First-principles data

| Formula | Case | Method | Remark | Electric quadrupole coupling constant C_Q of the O-17 nucleus [MHz] |
|---|---|---|---|---|
| glassy InGaZnO4 | O atom (bonded to 1 In, 1 Ga and 1 Zn; 3.87 Å from the defect) at an O vacancy (charge 0; the missing O was bonded to 2 In, 1 Ga and 1 Zn; nearest metals In at 1.8 Å, Zn at 1.9 Å, Ga at 2.2 Å, In at 2.7 Å and Zn at 3.2 Å) | LAK on r2SCAN geometries | such values missed their lab check; a learned potential made the glass | 5.05 |